Calculated properties

Calculations on O3SrTa [Pnma] with r2SCAN yield a mean phonon frequency of 307 cm-1, a Debye temperature of the mean phonon frequency of 588 K, a widest phonon gap of 156 cm-1, a zero point energy of 57.0 meV/atom and an isochoric specific heat at 298 K of 0.319 J/(g K).

With r²SCAN+rVV10, we obtain for Se5Te [C2] (at 300 K) a cubic forces at classical thermal displacements percent of harmonic of 20, a four phonon percent of heat carrying phonons scattering of 9 and a tunnelling percent of conductivity of 6.